Zr5Ga2Ge (space group I4/mcm, #140); r2SCAN; magnetisation μ_0M: 0.26 T; P(E_F): -27 %